According to r2SCAN, the europium copper arsenide EuCuAs (space group P63/mmc) has a square root of the per-axis mean-square displacement (MSD) of Eu at 0 K of 0.037 angstrom, a square root of the per-axis mean-square displacement (MSD) of Cu at 0 K of 0.047 angstrom and a square root of the per-axis mean-square displacement (MSD) of As at 0 K of 0.042 angstrom.
At the r2SCAN level, the strontium tantalum nitride Sr2TaN3 (space group C2/c) shows a square root of the per-axis mean-square displacement (MSD) of Sr at 0 K of 0.042 angstrom, a square root of the per-axis mean-square displacement (MSD) of Ta at 0 K of 0.028 angstrom and a square root of the per-axis mean-square displacement (MSD) of N at 0 K of 0.062 angstrom.
According to r2SCAN, LaYCu2O2Se2 (space group P4mm) has a square root of the per-axis mean-square displacement (MSD) of La at 0 K of 0.033 angstrom, a square root of the per-axis mean-square displacement (MSD) of Y at 0 K of 0.037 angstrom, a square root of the per-axis mean-square displacement (MSD) of Cu at 0 K of 0.059 angstrom, a square root of the per-axis mean-square displacement (MSD) of O at 0 K of 0.055 angstrom and a square root of the per-axis mean-square displacement (MSD) of Se at 0 K of 0.044 angstrom.
At the r2SCAN level, scandium(III) sulfide (Sc2S3) (space group Fddd) shows a square root of the per-axis mean-square displacement (MSD) of Sc at 0 K of 0.047 angstrom and a square root of the per-axis mean-square displacement (MSD) of S at 0 K of 0.050 angstrom.
At the r2SCAN+rVV10 level, stannite Cu2HgSiTe4 shows a square root of the per-axis mean-square displacement (MSD) of Cu at 0 K of 0.052 angstrom, a square root of the per-axis mean-square displacement (MSD) of Hg at 0 K of 0.044 angstrom, a square root of the per-axis mean-square displacement (MSD) of Si at 0 K of 0.051 angstrom and a square root of the per-axis mean-square displacement (MSD) of Te at 0 K of 0.039 angstrom.
At the r2SCAN level, Na4VO4(OH) (space group Pnma) shows a square root of the per-axis mean-square displacement (MSD) of Na at 0 K of 0.069 angstrom, a square root of the per-axis mean-square displacement (MSD) of V at 0 K of 0.042 angstrom, a square root of the per-axis mean-square displacement (MSD) of O at 0 K of 0.068 angstrom and a square root of the per-axis mean-square displacement (MSD) of H at 0 K of 0.153 angstrom.
At the r2SCAN+rVV10 level, cubic rubidium telluride shows a square root of the per-axis mean-square displacement (MSD) of Rb at 0 K of 0.059 angstrom and a square root of the per-axis mean-square displacement (MSD) of Te at 0 K of 0.049 angstrom.
At the r2SCAN+rVV10 level, the calcium aluminum antimonide Ca5Al2Sb6 (space group Pbam) shows a square root of the per-axis mean-square displacement (MSD) of Ca at 0 K of 0.055 angstrom, a square root of the per-axis mean-square displacement (MSD) of Al at 0 K of 0.056 angstrom and a square root of the per-axis mean-square displacement (MSD) of Sb at 0 K of 0.040 angstrom.
At the r2SCAN level, the lithium copper antimonide Li2CuSb (space group F-43m) shows a square root of the per-axis mean-square displacement (MSD) of Li at 0 K of 0.095 angstrom, a square root of the per-axis mean-square displacement (MSD) of Cu at 0 K of 0.053 angstrom and a square root of the per-axis mean-square displacement (MSD) of Sb at 0 K of 0.038 angstrom.
At the r2SCAN+U level, the zirconium tantalum vanadium oxide ZrTaVO6 (space group P42nm) shows a square root of the per-axis mean-square displacement (MSD) of Zr at 0 K of 0.035 angstrom, a square root of the per-axis mean-square displacement (MSD) of Ta at 0 K of 0.028 angstrom, a square root of the per-axis mean-square displacement (MSD) of V at 0 K of 0.037 angstrom and a square root of the per-axis mean-square displacement (MSD) of O at 0 K of 0.055 angstrom.
At the r2SCAN level, Na3LiP2O7 (space group C2221) shows a square root of the per-axis mean-square displacement (MSD) of Na at 0 K of 0.071 angstrom, a square root of the per-axis mean-square displacement (MSD) of Li at 0 K of 0.081 angstrom, a square root of the per-axis mean-square displacement (MSD) of P at 0 K of 0.044 angstrom and a square root of the per-axis mean-square displacement (MSD) of O at 0 K of 0.064 angstrom.
At the r2SCAN level, D024 ZrPd3 (space group P63/mmc) shows a square root of the per-axis mean-square displacement (MSD) of Zr at 0 K of 0.036 angstrom and a square root of the per-axis mean-square displacement (MSD) of Pd at 0 K of 0.035 angstrom.